DFT results

According to r2SCAN meta-GGA, Cr on the Hf site in monoclinic HfO2 [P2_1/c] (spin-polarized, total moment 2 μB at charge state +2 and 1 μB at charge state +1) (remark: the same atoms are lower as another defect; the spin is unsure; one charge would lose its carrier to a band) has a mass-weighted displacement ΔQ between the charge states (+2/+1) of 2.55 amu^½ Å and a largest displacement of an atom between the charge states (+2/+1) of 0.15 Å.